When a vanadium-for-Ti substitution in ordered Hf₀.₅Ti₀.₅O₂ (space group I-4m2, no. 119) (site fraction 1/5) is calculated with r²SCAN+D3(BJ), the net spin magnetization integrated over the cell is 1 μ_B and the highest spin magnetic moment among all atomic sites is 0.833 μ_B.
When a neutral Zn monovacancy (V_{Zn}) in zinc orthosilicate-II (calculated in a cell of 28 atoms) is calculated with AM05, the net spin magnetization integrated over the cell is 2 μ_B and the highest spin magnetic moment among all atomic sites is 0.244 μ_B.
We ran DFT-PBE on a Sn-for-Fe substitution (Sn_{Fe}) in ferric niobate (FeNbO₄) (space group F222, no. 22) (site fraction 1/8) (remark: doubtful: the moment doesn't fit the electron count, so bands are partly filled on this k-mesh) and found that its net spin magnetization integrated over the cell is 4.47 μ_B and its highest spin magnetic moment among all atomic sites is 3.574 μ_B.
When Si substituting for B (site 3 of 3) in AlBP2 (space group P3m1) (1 in 9) is calculated with DFT-PBE (remark: doubtful), the net spin magnetization integrated over the cell is 0.365 μ_B and the highest spin magnetic moment among all atomic sites is 0.031 μ_B.